DFT results

formula	symmetry	system	theory	remark	result
6-layer WS2 stacked as AbA BcB CaC AbA CaC AbA (anion sites upper case, cation sites lower case)	-	sites lettered from the bottom, anions in capitals	HSE06 on r2SCAN+rVV10 geometries	not checked against measurements	computed Eg 1.60 eV
bare hexagonal La2O3(0001)	-	reaction La(CH3COO)* + CH3COOH(g) → La(CH3COO)2* + H* (on O) at a top La atom (originally bonded to 6 O), 1.20 nm² cell	HSE06-D3(BJ)//r2SCAN+rVV10	not checked against measurements	reaction energy of ligand uptake -2.16 eV
amorphous In-Ga-Zn oxide (In:Ga:Zn = 4:1:1)	-	O atom (bonded to 4 In; 2.67 Å from the defect) at an O vacancy holding one H (charge -1; as H on metal; the missing O was bonded to 4 In; nearest metals In at 1.8 Å, In at 2.1 Å, In at 2.5 Å, In at 2.5 Å and Ga at 3.4 Å)	LAK on r2SCAN geometries	such values missed their lab check; a learned potential made the glass; it may ionize in a larger cell; metals trap two of the electrons, and in HSE06 such forms are almost never as stable as charge +1; the sign means little, as η is near 1	oxygen-17 quadrupolar coupling C_Q 1.66 MHz
wurtzite ZnO	P63mc	Ag on Zn's site next to Sn on Zn's site, charge +2, spin 1/2, about C1 symmetry, nucleus: Zn with 4 O at 1.94 to 2.00 Å, 3.05 Å from the atom with the most spin	PBEsol on HSE06 geometries	the sign means little, as η is near 1	⁶⁷Zn quadrupolar coupling constant CQ -6.40 MHz